Computed values

Fm-3m Ac(111) on Fm-3m LaH2(111)
functional: r2SCAN+rVV10
work of separation per unit area: 1.31 J/m^2
shortest interatomic distance across the interface: 2.51 Å
V_CPD: 0.581 eV

YbIn(110) (Pm-3m)/BP(110) (F-43m) interface
functional: r2SCAN+rVV10
remark: this method failed a lab check: work of separation
work of separation per unit area: 2.10 J/m^2

P-3m1 La2O3(0001) on Fddd RuGa2(001)
functional: r2SCAN+rVV10
work of separation per unit area: 1.24 J/m^2
shortest interatomic distance across the interface: 2.12 Å
potential step due to the interface dipole: -1.43 eV

Ag(001)/LaOBr(001) (matlockite type) interface
functional: r2SCAN+rVV10
remark: this method failed a lab check: a work of adhesion's change between two substrates
interface separation energy: 0.400 J/m^2
work of adhesion Wad (at most 2γ_metal): 0.400 J/m^2
equilibrium wetting angle θeq: 134 degrees

Th3N4(0001) (R-3m)/MoSe2(0001) (P63/mmc) interface
functional: r2SCAN+rVV10
work of separation per unit area: 0.438 J/m^2
shortest interatomic distance across the interface: 3.22 Å
potential step due to the interface dipole: -0.0236 eV

NbN(100) (Fm-3m)/Bi2Te2Se(0001) (R-3m) interface
functional: r2SCAN+rVV10
remark: this method failed a lab check: work of separation
work of separation per unit area: 0.692 J/m^2

Pm-3m MgAg(110) on P42/nmc ZrO2(001), fit 2
functional: r2SCAN+rVV10
remark: this method failed a lab check: work of separation
work of separation per unit area: 0.969 J/m^2

LiCoO2(10-14) (R-3m)/GaAs(110) (F-43m) interface, lattice match 2
functional: r2SCAN+rVV10
work of separation per unit area: 1.09 J/m^2
shortest interatomic distance across the interface: 1.95 Å
potential step due to the interface dipole: -0.481 eV

Au(100) (Fm-3m)/SrBr2(001) (P4/n) interface
functional: r2SCAN+rVV10
remark: this method failed a lab check: work of separation
work of separation per unit area: 0.537 J/m^2

Pnma CuSbS2(001) on Fm-3m NaCl(100)
functional: r2SCAN+rVV10
work of separation per unit area: 0.256 J/m^2
shortest interatomic distance across the interface: 3.00 Å
potential step due to the interface dipole: 0.0304 eV

MgGeAs2(110) (I-42d)/LaOF(100) (P4/nmm) interface
functional: r2SCAN+rVV10
work of separation per unit area: 1.33 J/m^2
shortest interatomic distance across the interface: 1.85 Å
potential step due to the interface dipole: 2.51 eV

F-43m AlSb(110) on Fm-3m MgS(100)
functional: r2SCAN+rVV10
work of separation per unit area: 0.272 J/m^2
shortest interatomic distance across the interface: 2.44 Å
potential step due to the interface dipole: 0.587 eV

CrB(010) (Cmcm)/SiGe(110) (F-43m) interface
functional: r2SCAN+rVV10
remark: this method failed a lab check: work of separation
work of separation per unit area: 3.91 J/m^2

Imma BaAg2(011) on Fd-3m LaPt2(111)
functional: r2SCAN+rVV10
work of separation per unit area: 1.50 J/m^2
shortest interatomic distance across the interface: 2.65 Å
V_CPD: -0.808 eV

Fd-3m MgAl2O4(110) on Pnma Sb2Se3(100)
functional: r2SCAN+rVV10
work of separation per unit area: 0.596 J/m^2
shortest interatomic distance across the interface: 2.20 Å
potential step due to the interface dipole: 0.566 eV

NiB(010) (Cmcm)/WC(10-10) (P-6m2) interface
functional: r2SCAN+rVV10
work of separation per unit area: 3.28 J/m^2
shortest interatomic distance across the interface: 2.09 Å
V_CPD: -0.312 eV

V2AlC(0001) (P63/mmc)/LaZn(110) (Pm-3m) interface
functional: r2SCAN+rVV10
work of separation per unit area: 3.13 J/m^2
shortest interatomic distance across the interface: 2.54 Å
V_CPD: 1.64 eV

Nb2B3(010) (Cmcm)/TiSi(210) (Pnma) interface
functional: r2SCAN+rVV10
work of separation per unit area: 3.60 J/m^2
shortest interatomic distance across the interface: 2.31 Å
V_CPD: -0.500 eV

MnPt(001) (P4/mmm)/WC(10-10) (P-6m2) interface
functional: r2SCAN+rVV10
work of separation per unit area: 4.62 J/m^2
shortest interatomic distance across the interface: 2.07 Å
V_CPD: -1.12 eV

W2C(010) (Pbcn)/CaSb2O6(11-20) (P-31m) interface, lattice match 2
functional: r2SCAN+rVV10
remark: this method failed a lab check: work of separation
work of separation per unit area: 4.13 J/m^2

NbO2(100) (I41/a)/RbHoO2(0001) (R-3m) interface
functional: r2SCAN+rVV10
work of separation per unit area: 0.381 J/m^2
shortest interatomic distance across the interface: 2.99 Å
potential step due to the interface dipole: 2.34 eV

Fdd2 PtF4(100) on R-3m Sb2Te3(0001)
functional: r2SCAN+rVV10
work of separation per unit area: 0.661 J/m^2
shortest interatomic distance across the interface: 2.59 Å
potential step due to the interface dipole: 4.59 eV

Cmcm BaCu4S3(010) on P42/mmc PtS(112)
functional: r2SCAN+rVV10
work of separation per unit area: 1.10 J/m^2
shortest interatomic distance across the interface: 2.23 Å
potential step due to the interface dipole: -2.48 eV

InTe(111) (Fm-3m)/Pd3S(001) (Cmcm) interface
functional: r2SCAN+rVV10
work of separation per unit area: 2.11 J/m^2
shortest interatomic distance across the interface: 2.59 Å
V_CPD: -0.767 eV

MoP(10-11) (P-6m2)/LiTaO3(11-20) (R3c) interface
functional: r2SCAN+rVV10
remark: this method failed a lab check: work of separation
work of separation per unit area: 1.51 J/m^2

Ba2ZnSb2(110) (Ibam)/SnSe2(0001) (P-3m1) interface
functional: r2SCAN+rVV10
work of separation per unit area: 0.683 J/m^2
shortest interatomic distance across the interface: 3.11 Å
potential step due to the interface dipole: -2.88 eV

Zr5Te4(110) (I4/m)/Ru(0001) (P63/mmc) interface
functional: r2SCAN+rVV10
work of separation per unit area: 2.39 J/m^2
shortest interatomic distance across the interface: 2.52 Å
V_CPD: -1.54 eV

GaSe(0001) (P63/mmc)/Ta2O5(110) (C2/c) interface
functional: r2SCAN+rVV10
work of separation per unit area: 0.414 J/m^2
shortest interatomic distance across the interface: 2.90 Å
potential step due to the interface dipole: -0.832 eV

BN(0001) (P63/mmc)/Li3P(0001) (P63/mmc) interface
functional: r2SCAN+rVV10
work of separation per unit area: 0.366 J/m^2
shortest interatomic distance across the interface: 2.36 Å
potential step due to the interface dipole: -0.288 eV

In(101) (I4/mmm)/Mo2GaC(0001) (P63/mmc) interface
functional: r2SCAN+rVV10
work of separation per unit area: 3.24 J/m^2
shortest interatomic distance across the interface: 2.79 Å
V_CPD: -0.776 eV

Ac(111) (Fm-3m)/Au(111) (Fm-3m) interface, lattice match 2
functional: r2SCAN+rVV10
work of separation per unit area: 2.96 J/m^2
shortest interatomic distance across the interface: 2.97 Å
V_CPD: -2.05 eV

Si3Ge(110) (P-4m2) [diamond structure (100)]/ZnAl2Te4(100) (I-4) interface
functional: r2SCAN+rVV10
work of separation per unit area: 0.960 J/m^2
shortest interatomic distance across the interface: 2.39 Å
potential step due to the interface dipole: -0.664 eV